With r²SCAN-D4//ωB97X-D3(BJ), we obtain for dissociative ionization of gas-phase H<sub>2</sub>NCH<sub>2</sub>CH<sub>2</sub>NH<sub>2</sub> by electron impact to give NH<sub>2</sub>CHCH<sub>2</sub>NH<sub>2</sub>⁺ + H + 2e⁻ (parent molecule: ethylenediamine) a thermochemical threshold E<sub>th</sub>(0 K) of 9.15 eV.